Relaxed structures from a DFT study of Ge on As's site at the As core of the 30° Shockley partial in BAs (F-43m)

They can include metastable forms and reference structures, such as a clean host or a free molecule. Learned potentials proposed many of the starting structures, and made any amorphous part.

The defect in the dipole's cell (As287B288Ge, charge -1), relaxed in r2SCAN:
576
Lattice="18.0959 -16.6167 0.8433 17.1672 16.6167 -0.6945 0 0 13.5337" pbc="T T T"
As 10.554 7.95 -0.267
B 12.529 8.637 -0.169
B 24.258 8.64 -0.212
B 14.577 3.106 -0.058
As 14.527 5.178 -0.114
As 20.398 5.178 -0.093
B 16.483 5.866 -0.092
B 22.336 5.876 -0.138
As 16.465 7.938 -0.105
As 22.318 7.938 -0.147
B 18.42 8.625 -0.1
As 12.546 10.72 -0.148
As 18.427 10.697 -0.077
B 14.523 11.399 -0.086
B 20.378 11.384 -0.096
As 18.508 2.413 -0.02
B 20.443 3.11 -0.047
As 14.572 13.474 -0.018
As 20.409 13.457 -0.041
B 16.547 14.168 0.007
As 16.662 -0.352 0.087
B 12.801 0.33 0.075
B 18.592 0.341 0.066
B 22.655 -2.407 0.223
As 10.904 -0.375 0.154
B 10.932 -2.464 0.255
As 24.71 -5.853 0.379
B 9.055 -5.3 0.398
As 9.043 -3.279 0.402
As 26.687 -3.017 0.421
As 7.091 -5.933 0.499
B 26.683 -5.13 0.471
B 5.182 -2.469 0.613
B 28.708 -2.374 0.774
As 5.237 -0.363 0.753
B 3.345 0.348 0.823
As 34.774 -0.355 0.97
B 32.858 0.353 1.017
As 3.549 2.431 1.006
B 5.555 3.11 1.083
As 28.854 -0.294 1.155
As 5.596 5.188 1.155
B 29.114 3.185 1.295
As 29.139 5.234 1.322
B 7.582 5.855 1.319
B 25.251 5.914 1.443
As 25.239 7.962 1.45
B 9.566 8.662 1.389
As 9.657 2.361 1.5
As 27.181 2.523 1.486
As 11.568 5.174 1.494
As 23.321 5.195 1.54
As 13.518 7.947 1.54
As 21.434 2.421 1.645
B 11.607 3.1 1.562
B 23.359 3.128 1.582
As 17.469 5.174 1.61
B 13.531 5.87 1.557
B 19.415 5.864 1.599
As 19.395 7.931 1.587
B 15.483 8.632 1.583
B 21.34 8.619 1.557
As 15.496 10.707 1.608
As 21.341 10.68 1.576
B 17.458 11.394 1.625
B 21.532 0.35 1.728
As 15.574 2.412 1.661
B 17.518 3.104 1.659
As 17.5 13.468 1.687
B 19.458 14.163 1.677
B 17.751 -13.474 1.844
Ge 8.096 -0.56 1.789
As 13.748 -0.36 1.802
As 19.6 -0.349 1.76
As 25.397 -0.294 1.752
B 9.907 0.321 1.804
B 15.678 0.34 1.77
As 15.793 -14.173 1.853
As 17.798 -11.402 1.906
B 19.761 -10.713 1.923
As 19.779 -8.637 1.949
B 15.865 -7.944 1.945
As 15.85 -5.876 1.933
B 17.796 -5.184 1.922
As 11.909 -3.139 1.946
As 17.751 -3.113 1.872
B 13.836 -2.432 1.885
B 19.696 -2.42 1.869
B 13.914 -10.697 1.957
As 13.919 -8.635 1.975
B 21.744 -7.949 1.991
As 21.737 -5.871 1.973
B 11.944 -5.208 1.989
B 23.7 -5.172 2.035
As 23.667 -3.092 1.965
B 25.62 -2.357 2.021
As 25.695 -8.662 2.138
B 10.024 -7.979 2.078
As 10.014 -5.931 2.084
B 8.068 -2.576 2.083
As 27.678 -5.854 2.207
B 6.112 -5.255 2.215
As 6.138 -3.206 2.25
B 27.167 0.571 2.173
B 29.665 -5.192 2.376
As 29.706 -3.112 2.45
B 6.34 0.321 2.426
B 31.71 -2.44 2.526
As 2.385 -0.359 2.501
B 0.467 0.348 2.55
As 31.905 -0.354 2.695
B 30.028 0.35 2.775
As 6.548 2.381 2.772
As 30.081 2.453 2.927
B 28.169 5.923 3.035
B 8.573 3.027 3.087
B 26.207 3.287 3.138
As 8.578 5.135 3.056
As 26.207 5.291 3.132
B 10.554 5.855 3.149
As 10.554 7.952 3.117
B 22.343 5.874 3.245
As 22.321 7.936 3.235
B 12.528 8.639 3.216
B 24.266 8.628 3.172
As 12.543 10.724 3.239
As 12.619 2.401 3.303
As 24.325 2.459 3.278
B 14.572 3.102 3.328
B 20.45 3.108 3.335
As 14.524 5.176 3.27
As 20.403 5.177 3.289
B 16.481 5.865 3.292
As 16.464 7.938 3.278
B 18.42 8.626 3.283
As 18.429 10.698 3.305
B 14.52 11.4 3.302
B 20.382 11.386 3.285
As 20.419 13.459 3.338
B 18.614 0.342 3.446
B 24.361 0.368 3.39
As 18.515 2.413 3.362
As 14.565 13.476 3.373
B 16.539 14.168 3.396
As 18.703 -14.177 3.524
B 20.68 -13.479 3.548
As 10.811 -0.387 3.54
As 16.682 -0.351 3.467
As 22.476 -0.336 3.458
B 12.744 0.33 3.486
B 14.849 -13.464 3.573
As 14.881 -11.396 3.628
As 20.734 -11.406 3.616
B 16.831 -10.706 3.608
As 16.842 -8.636 3.632
B 18.797 -7.946 3.636
As 18.783 -5.874 3.623
B 14.869 -5.189 3.625
B 20.738 -5.184 3.645
As 14.826 -3.12 3.578
As 20.694 -3.113 3.588
B 10.922 -2.456 3.641
B 16.762 -2.423 3.552
B 22.641 -2.406 3.61
B 22.711 -10.723 3.678
As 11.004 -8.651 3.744
As 22.733 -8.64 3.699
B 12.944 -7.949 3.679
As 12.93 -5.888 3.669
B 24.707 -7.951 3.796
As 24.713 -5.855 3.761
B 9.032 -5.241 3.796
As 9.011 -3.179 3.778
As 26.702 -3.031 3.798
As 7.09 -5.932 3.881
B 26.689 -5.137 3.851
B 5.206 -2.476 3.983
B 27.229 0.566 3.997
B 28.736 -2.391 4.135
As 5.333 -0.384 4.093
B 3.408 0.339 4.189
As 34.749 -0.355 4.38
As 28.986 -0.318 4.415
B 32.828 0.351 4.431
As 3.56 2.427 4.382
B 5.558 3.112 4.453
As 5.598 5.189 4.537
B 29.134 3.193 4.645
As 27.213 2.515 4.716
As 29.146 5.238 4.696
B 7.583 5.854 4.699
B 9.566 8.663 4.774
As 9.619 2.353 4.883
B 11.594 3.08 4.947
As 11.557 5.164 4.878
As 23.319 5.196 4.933
B 13.525 5.862 4.941
B 25.25 5.916 4.856
As 13.516 7.941 4.922
As 25.239 7.962 4.853
B 21.341 8.619 4.939
As 25.524 -0.279 5.012
As 15.578 2.412 5.041
As 21.43 2.422 5.038
B 17.521 3.105 5.04
B 23.354 3.13 4.974
As 17.471 5.175 4.992
B 19.417 5.865 4.981
As 19.396 7.932 4.969
B 15.482 8.627 4.965
As 15.496 10.703 4.99
As 21.339 10.681 4.96
B 17.46 11.391 5.007
B 15.691 0.341 5.141
B 21.513 0.349 5.137
As 17.504 13.465 5.066
B 19.463 14.161 5.055
As 15.785 -14.173 5.245
B 17.746 -13.474 5.233
As 13.768 -0.36 5.167
As 19.589 -0.349 5.163
B 9.799 0.298 5.238
As 17.796 -11.401 5.291
B 13.918 -10.694 5.337
B 19.76 -10.71 5.308
As 19.779 -8.635 5.333
B 15.867 -7.943 5.329
As 15.85 -5.876 5.318
B 17.796 -5.184 5.306
As 11.915 -3.142 5.321
As 17.75 -3.114 5.258
As 23.68 -3.081 5.343
B 13.841 -2.433 5.263
B 19.693 -2.421 5.256
As 13.921 -8.634 5.358
B 21.745 -7.946 5.375
As 10.018 -5.938 5.449
As 21.741 -5.866 5.356
B 11.948 -5.21 5.367
B 23.707 -5.165 5.416
B 25.645 -2.344 5.384
As 25.695 -8.662 5.522
B 10.026 -7.984 5.452
B 8.046 -2.567 5.539
As 27.675 -5.852 5.594
B 6.114 -5.258 5.6
As 6.116 -3.208 5.646
B 29.658 -5.186 5.765
As 29.693 -3.101 5.846
B 6.228 0.331 5.846
B 31.691 -2.433 5.918
As 8.033 -0.561 5.898
As 2.409 -0.361 5.864
B 0.494 0.349 5.917
As 31.805 -0.341 6.109
B 29.856 0.383 6.197
As 6.528 2.396 6.159
As 30.032 2.465 6.317
As 8.573 5.138 6.442
B 28.175 5.909 6.417
B 8.568 3.032 6.479
B 26.269 3.117 6.51
As 26.242 5.2 6.508
B 10.552 5.852 6.534
As 10.553 7.95 6.5
B 22.336 5.876 6.629
As 22.318 7.938 6.619
B 12.528 8.636 6.598
B 24.258 8.639 6.555
As 12.546 10.72 6.619
B 24.512 0.381 6.739
As 12.628 2.402 6.683
As 18.509 2.413 6.747
As 24.348 2.441 6.653
B 14.577 3.105 6.709
B 20.443 3.11 6.72
As 14.526 5.177 6.653
As 20.398 5.178 6.674
B 16.483 5.865 6.675
As 16.465 7.937 6.662
B 18.42 8.625 6.667
As 18.426 10.696 6.69
B 14.523 11.398 6.681
B 20.378 11.383 6.67
As 14.572 13.474 6.749
As 20.403 13.455 6.725
As 22.559 -0.337 6.819
B 12.799 0.331 6.842
B 18.594 0.341 6.834
B 16.546 14.167 6.774
As 18.713 -14.176 6.904
B 20.687 -13.479 6.927
B 16.757 -2.424 6.937
As 10.903 -0.386 6.913
As 16.665 -0.352 6.854
B 14.826 -13.47 6.961
As 14.872 -11.399 7.013
As 20.737 -11.405 6.997
B 16.827 -10.709 6.993
As 16.841 -8.637 7.016
B 18.797 -7.946 7.02
As 18.786 -5.873 7.006
B 14.865 -5.19 7.009
B 20.742 -5.182 7.028
As 14.821 -3.12 6.963
As 20.701 -3.108 6.969
B 10.94 -2.471 7.02
B 22.655 -2.407 6.99
B 22.713 -10.724 7.061
As 10.999 -8.653 7.128
As 22.733 -8.64 7.083
B 12.942 -7.953 7.063
As 12.925 -5.889 7.054
As 24.71 -5.853 7.146
B 24.707 -7.951 7.179
B 9.053 -5.302 7.167
B 26.683 -5.13 7.237
As 9.051 -3.281 7.16
As 26.687 -3.017 7.188
As 7.09 -5.935 7.264
B 5.177 -2.474 7.373
B 28.708 -2.374 7.541
As 5.228 -0.371 7.508
B 3.342 0.35 7.594
As 34.77 -0.355 7.738
B 32.855 0.353 7.785
As 3.547 2.434 7.774
B 5.554 3.11 7.849
As 28.854 -0.295 7.922
As 5.595 5.189 7.923
B 29.114 3.185 8.062
As 29.139 5.233 8.089
B 7.581 5.854 8.086
B 25.252 5.913 8.21
As 25.24 7.961 8.217
B 9.566 8.661 8.156
As 9.647 2.363 8.264
As 27.181 2.522 8.253
B 11.607 3.09 8.33
B 23.359 3.128 8.349
As 11.564 5.169 8.261
As 23.321 5.195 8.307
B 13.529 5.866 8.324
As 13.516 7.944 8.307
B 15.482 8.63 8.349
B 21.343 8.622 8.324
As 21.343 10.684 8.343
As 15.575 2.412 8.427
As 21.435 2.421 8.412
B 17.519 3.104 8.426
As 17.47 5.175 8.376
B 19.417 5.865 8.366
As 19.396 7.933 8.354
As 15.495 10.705 8.375
B 17.458 11.393 8.392
B 19.457 14.162 8.445
As 8.093 -0.565 8.511
As 19.601 -0.349 8.527
As 25.397 -0.294 8.519
B 15.678 0.341 8.536
B 21.533 0.35 8.495
As 17.499 13.467 8.454
As 15.792 -14.173 8.62
B 17.75 -13.474 8.611
As 17.752 -3.114 8.639
B 19.696 -2.42 8.636
As 13.748 -0.361 8.569
B 9.905 0.31 8.573
As 17.798 -11.402 8.673
B 13.914 -10.698 8.724
B 19.761 -10.712 8.691
As 13.92 -8.635 8.742
As 19.779 -8.637 8.716
B 15.866 -7.944 8.712
As 15.85 -5.876 8.7
As 21.737 -5.87 8.741
B 17.797 -5.184 8.689
As 11.912 -3.142 8.716
As 23.667 -3.092 8.732
B 13.838 -2.433 8.651
B 10.024 -7.98 8.843
B 21.744 -7.949 8.759
B 11.946 -5.21 8.755
B 23.7 -5.172 8.802
B 8.071 -2.571 8.844
B 25.62 -2.357 8.788
As 25.695 -8.662 8.906
As 10.015 -5.932 8.851
B 27.167 0.57 8.94
As 27.678 -5.854 8.974
B 6.119 -5.253 8.981
As 6.13 -3.199 9.018
B 29.664 -5.193 9.143
As 29.706 -3.112 9.217
B 6.344 0.314 9.179
B 31.71 -2.44 9.293
As 2.381 -0.36 9.268
B 0.463 0.349 9.315
As 31.903 -0.354 9.462
B 30.027 0.349 9.542
As 6.556 2.383 9.535
As 30.081 2.453 9.694
As 8.578 5.136 9.824
B 28.169 5.922 9.802
B 8.58 3.026 9.863
B 26.208 3.287 9.905
As 26.207 5.291 9.899
B 10.554 5.853 9.918
As 10.553 7.951 9.884
B 24.266 8.629 9.938
As 24.326 2.459 10.045
As 14.524 5.175 10.037
B 22.343 5.875 10.011
As 16.465 7.937 10.045
As 22.322 7.937 10.003
B 12.528 8.638 9.983
B 18.42 8.626 10.05
As 12.543 10.723 10.006
As 12.619 2.4 10.072
As 18.515 2.414 10.129
B 14.572 3.102 10.095
B 20.45 3.108 10.102
As 20.403 5.177 10.056
B 16.481 5.865 10.058
As 18.429 10.698 10.072
B 14.52 11.4 10.069
B 20.383 11.387 10.053
As 14.565 13.476 10.14
As 20.419 13.46 10.106
As 16.682 -0.351 10.232
As 22.476 -0.336 10.226
B 12.74 0.33 10.245
B 18.614 0.343 10.211
B 24.361 0.369 10.158
B 16.539 14.168 10.164
As 18.702 -14.177 10.291
B 14.848 -13.464 10.34
B 20.679 -13.478 10.317
As 14.826 -3.12 10.346
B 16.762 -2.423 10.318
As 10.806 -0.39 10.323
As 14.88 -11.395 10.395
As 20.734 -11.405 10.383
B 16.831 -10.706 10.376
B 22.711 -10.724 10.446
As 16.842 -8.635 10.399
B 12.945 -7.949 10.446
B 18.796 -7.946 10.403
As 12.93 -5.888 10.437
As 18.783 -5.874 10.39
B 14.869 -5.189 10.391
B 20.738 -5.184 10.412
As 20.694 -3.112 10.355
B 10.924 -2.458 10.407
B 22.641 -2.406 10.377
As 11.004 -8.651 10.51
As 22.733 -8.64 10.467
As 24.712 -5.855 10.528
B 24.707 -7.952 10.563
As 7.09 -5.93 10.65
B 9.03 -5.237 10.555
B 26.689 -5.137 10.618
As 9.011 -3.171 10.559
As 26.702 -3.031 10.565
B 5.207 -2.475 10.757
B 27.229 0.566 10.764
B 28.736 -2.391 10.902
As 5.339 -0.387 10.871
B 3.411 0.34 10.945
As 34.748 -0.355 11.147
As 3.561 2.426 11.149
As 28.986 -0.318 11.182
B 32.827 0.352 11.197
B 5.562 3.101 11.226
As 5.6 5.184 11.302
B 29.134 3.194 11.412
As 27.213 2.515 11.483
As 29.145 5.238 11.462
B 7.584 5.852 11.469
B 9.566 8.663 11.542
As 11.559 5.163 11.647
B 25.25 5.917 11.622
As 25.239 7.964 11.62
As 9.623 2.349 11.657
B 11.594 3.081 11.716
B 23.354 3.13 11.74
As 23.319 5.196 11.7
B 13.526 5.862 11.708
B 19.417 5.865 11.747
As 13.516 7.941 11.689
As 19.396 7.932 11.736
B 15.483 8.628 11.732
B 21.342 8.621 11.707
As 21.341 10.683 11.728
As 25.524 -0.279 11.779
As 15.578 2.412 11.808
As 21.43 2.422 11.804
B 17.521 3.105 11.807
As 17.471 5.175 11.758
As 15.497 10.703 11.757
B 17.461 11.392 11.774
As 17.505 13.466 11.833
B 19.465 14.161 11.824
As 13.765 -0.359 11.933
As 19.589 -0.349 11.93
B 15.689 0.341 11.904
B 21.512 0.349 11.904
As 15.785 -14.173 12.012
B 17.746 -13.474 12.001
As 17.749 -3.114 12.025
B 13.839 -2.432 12.029
B 19.693 -2.42 12.023
B 9.796 0.294 12.011
As 17.796 -11.401 12.058
B 13.918 -10.694 12.104
B 19.76 -10.71 12.076
As 13.921 -8.633 12.126
As 19.779 -8.635 12.1
B 15.866 -7.943 12.096
B 21.745 -7.946 12.142
As 15.849 -5.875 12.085
As 21.741 -5.866 12.123
B 11.947 -5.209 12.134
B 17.795 -5.184 12.073
As 11.912 -3.14 12.094
As 23.68 -3.081 12.11
B 10.025 -7.981 12.215
As 10.017 -5.934 12.215
B 23.707 -5.165 12.183
B 25.645 -2.344 12.151
As 25.695 -8.663 12.289
B 8.049 -2.555 12.31
As 27.675 -5.852 12.361
B 6.114 -5.254 12.369
As 6.122 -3.203 12.418
B 29.658 -5.186 12.532
As 29.694 -3.101 12.612
As 2.414 -0.361 12.629
B 6.238 0.326 12.612
B 31.691 -2.433 12.685
As 8.045 -0.556 12.726
B 0.497 0.349 12.68
As 31.806 -0.341 12.876
As 6.533 2.388 12.931
B 29.857 0.384 12.964
As 30.032 2.466 13.084
As 8.575 5.136 13.21
B 28.174 5.911 13.184
B 8.573 3.03 13.252
B 26.269 3.118 13.277
As 26.242 5.201 13.275
B 10.553 5.854 13.301
As 24.348 2.441 13.42
B 24.511 0.381 13.505
As 12.629 2.402 13.452
As 22.558 -0.337 13.586
As 18.714 -14.177 13.67
B 14.826 -13.47 13.728
B 20.688 -13.481 13.695
As 14.819 -3.119 13.73
As 20.701 -3.107 13.736
B 16.755 -2.423 13.703
As 14.872 -11.399 13.78
As 20.738 -11.407 13.763
B 16.826 -10.709 13.76
B 22.714 -10.726 13.827
As 16.841 -8.636 13.783
As 22.734 -8.641 13.849
B 12.941 -7.952 13.83
B 18.797 -7.946 13.787
As 12.924 -5.888 13.821
As 18.785 -5.873 13.773
B 14.864 -5.189 13.776
B 20.742 -5.182 13.794
As 10.998 -8.65 13.894
B 24.707 -7.951 13.946
